Calculated properties

GaGe2P (space group I-42d, no. 122)
functional: PBEsol
computed direct gap Eg,dir: 0.484 eV

NbP (space group Cmcm, no. 63)
functional: HSE06
volume: 15.0 Å3/atom

TiIrRhGa (space group I-4m2, no. 119)
functional: PBEsol
volume: 14.0 Å3/atom

NbNi2Zn3 (space group P4/mmm)
functional: AM05
volume: 12.8 Å3/atom

Rb2LaYO4 (space group P2/m, no. 10)
functional: HSE06+BSE
n(589 nm) with excitonic effects: 2.008

ZnRhF6 (space group R-3)
functional: PBEsol
lowest zone-centre optic mode frequency (negative when imaginary): 126.7 cm-1

Nb6PtAu (space group Pm-3, no. 200)
functional: r²SCAN
crystallographic density Dx: 11.27 g/cm³
mean NN distance: 2.640 Å
lattice parameter a: 5.191 Å
average distance from Pt to its 12 nearest neighbors: 2.892 Å
average distance from Au to its 12 nearest neighbors: 2.912 Å

Li2GeSe3 (space group Imm2, no. 44), (001) in-plane biaxial strain of +2%
functional: PBEsol
volume: 23.5 Å3/atom